Calculated properties

clean Cu2O(111) surface, surface Cu atom (bonded to H and O; 0.9 Å below the adsorbate-free surface's top heavy atom) beside reacted SiH2(NEt2)2 (split into C8H21N2Si (on Cu and O) and H (on Cu)), coverage = 0.81/nm2 by r2SCAN ΔSCF on r2SCAN+rVV10 geometries (remark: its lab check passed, but had no case like this; another termination may be more stable; the surface is metastable, as it has a lower form; includes a rearrangement of the slab; other products may be lower; less sure for a transition metal in a compound) -> ΔEB(Cu 2p3/2) relative to the substrate line 0.48 eV, Cu 2p3/2 BE shift from the substrate line (initial-state part only) 0.09 eV, relaxation contribution to the Cu 2p3/2 chemical shift with respect to the substrate peak 0.39 eV
ZnO, interstitial Fe (Fe_i), q = +2, S = 4/2, n_def = 1×10²⁰ cm⁻³, without phonon–carrier scattering, orientational average by r2SCAN + T-matrix and Boltzmann transport (remark: this method missed its lab check on dopants that give free carriers; the defect's scattering is probably a little low; leaves out scattering by the defect's spin or reorientation) -> lattice thermal conductivity at room temperature with defect scattering from force-constant changes only (defect mass neglected) 27.2 W m⁻¹ K⁻¹
the reaction MoF5* + Si* → MoF4* + SiF* on Si-terminated Mo3Si(110) precovered with 8.9 Si per nm², 1.35 nm² cell by r2SCAN+rVV10//rev-vdW-DF2 (remark: the same calculation in rev-vdW-DF2 missed its lab check on clean surfaces' barriers; the clean surface's value is doubtful; only an estimate, as no saddle converged) -> coverage-induced shift of the transition-state energy from its clean-surface value, both relative to the gas phase 0.66 eV
GaN(0001), with OH on three in four of the top Ga atoms and H2O on the rest, after adsorbing 3.8 HCl per nm², removal of one surface atom as GaCl3(g), 1.05 nm² cell by RPBE//r2SCAN+rVV10 (remark: not checked against measurements; a rebuilt layer, which a real surface needn't reach; an upper bound; the polar slab has an unscreened field; the starting surface has a lower form) -> energy cost of removal at the easiest site found, with any ligands abstracted from the surface 2.46 eV
Fe/Pt(100), single adatom at a close-packed step by transition-state theory on RPBE with r2SCAN+rVV10's prefactor (remark: the same calculation in r2SCAN+rVV10 missed its lab check on barriers) -> terrace hopping rate per path at 25 °C 1.9e-06 s⁻¹, terrace hopping rate per path at 100 °C 0.0095 s⁻¹, terrace hopping rate per path at 250 °C 160 s⁻¹, terrace hopping rate per path at 400 °C 35000 s⁻¹
diamond-cubic Ge (Fd-3m), Bi on Ge's site next to C on Ge's site, in its lowest form at each charge by HSE06 -> CTL (+1/0) referenced to the valence band edge, cell volume changed hydrostatically by -1.5% 0.422 eV, CTL (+1/0) referenced to the valence band edge, cell volume changed hydrostatically by +1.5% 0.389 eV, charge transition level ε(+1/0) relative to the VBM at -2% biaxial strain in the (001) plane, most favorable defect orientation 0.322 eV, charge transition level ε(+1/0) relative to the VBM at +2% biaxial strain in the (001) plane, most favorable defect orientation 0.190 eV, Fermi level above EV at which the stable charge state changes between +1 and 0, for the lowest-energy defect orientation at -1% strain under uniaxial stress along [110] 0.315 eV, Fermi level above EV at which the stable charge state changes between +1 and 0, for the lowest-energy defect orientation at +1% strain under uniaxial stress along [110] 0.323 eV
SiO2 on Si0.75Ge0.25(001) pseudomorphic to Si, Ge atom (bonded to 3 Si at 2.36 to 2.37 Å and 1 Ge at 2.43 Å; 4.5 Å from the defect's centre; 7.7 Å into the Si0.75Ge0.25 from the other interface) at interstitial H (charge -1; 8.9 Å into the Si0.75Ge0.25 from the interface) in a stack by PBEsol ΔSCF on HSE06 geometries (remark: atoms' shifts narrowly missed their lab check; one small model of the interface; the alloy is an ordered stand-in) -> Ge 2p binding energy minus its average over interior sites of the Si0.75Ge0.25 without the defect -0.26 eV, Ge 2p ΔBE (initial-state part, ref. mean BE inside Si0.75Ge0.25 without the defect) -0.25 eV, final-state contribution to the Ge 2p binding-energy shift relative to the mean line inside defect-free Si0.75Ge0.25 -0.01 eV
amorphous In-Zn oxide (In:Zn = 1:3), O atom (bonded to 1 In and 3 Zn; 3.00 Å from the defect) at an O vacancy holding one H (charge -1; as H on metal; the missing O was bonded to 1 In and 3 Zn; nearest metals In at 1.5 Å, Zn at 1.8 Å, Zn at 1.9 Å, Zn at 2.2 Å and In at 3.3 Å) by HSE06 on r2SCAN geometries (remark: such values missed their lab check; a learned potential made the glass; it may ionize in a larger cell; metals trap two of the electrons, and in HSE06 such forms are almost never as stable as charge +1) -> NQCC C_Q for ¹⁷O -2.77 MHz
H in place of one Cu atom 3.7 Å below the Cu(110) surface, H sits at the side of the vacancy, whose formation is included by rev-vdW-DF2 (remark: this method missed its lab check on pure metals) -> substitution energy E_sub, H on Cu site, μ_H = ½ μ(H2, gas), μ_Cu = μ(bulk Cu) 1.32 eV
tetragonal CuAl2 (I4/mcm), random distribution of interstitial fluorine, 2.9 defects per 100 lattice sites by PBEsol -> mass per unit volume 4.45 g/cc, (V − V_perfect)/V_perfect at equal number of lattice sites (uncertainty ≥ 0.5 pp) 2.4 %
Ge dangling bond back-bonded to two Ge and one O near the Al2O3/Ge(001) interface, 0.9 Å into the Ge from interface 1, the upper (001) face of Ge against Al2O3, total charge 0, reaction: Ge• + HF → Ge-F + H by HISS (remark: one path at one site in one model; the released atom ends up bonded, not free; the products have a lower arrangement; not checked against measurements) -> energy of the final state with respect to the neutral dangling bond plus free HF -0.47 eV
the reaction CH2N* → CH2* + N* on Ni/Si-terminated NiSi(010) (axes b < a < c) by rev-vdW-DF2 (remark: this method missed its lab check) -> activation barrier relative to the adsorbed reactant 1.33 eV
trigonal Ta2N (P-31m), Na diffusing by the vacancy mechanism, Ta-site species + V_Ta pair, chemical-potential range cut off by elemental precipitation or spontaneous vacancies, stability against other compounds not imposed by r²SCAN (remark: this method missed its lab check; diffusion in real samples may be far faster) -> activation energy of diffusion with equilibrium vacancies, Ta-rich 6.34 eV, activation energy of diffusion with equilibrium vacancies, N-rich 4.79 eV
initially bare Ta(110), after adsorbing 9.8 Cl per nm², removal of one surface atom as Ta(g), 0.92 nm² cell by RPBE//r2SCAN+rVV10 (remark: not checked against measurements; an upper bound) -> energy cost of removal at the easiest site found, with any ligands abstracted from the surface 7.89 eV
reaction Ti(N(CH3)2)3(Cp)* → Ti(N(CH3)2)2(Cp)* + N(CH3)2* on Si-terminated C54-TiSi2(111) precovered with 3.3 N(CH3)2 per nm², 1.82 nm² of surface per periodic cell by optB88-vdW//rev-vdW-DF2 (remark: the same calculation in rev-vdW-DF2 missed its lab check on clean surfaces' barriers) -> activation barrier relative to the adsorbed reactant 1.79 eV, transition-state energy relative to the gas-phase reactant 0.83 eV
a-InGaZnO (In:Ga:Zn = 2:3:1), O atom (neighbours Ga at 1.80 Å (which has 4 O), In at 2.14 Å (6 O), In at 2.14 Å (6 O)), pristine structure from quench run 6 by HSE06 ΔSCF on r2SCAN geometries (remark: not checked against measurements; a learned potential made the glass) -> core-electron binding energy shift ΔCEBE of O 1s from the O mean in the defect-free film -0.26 eV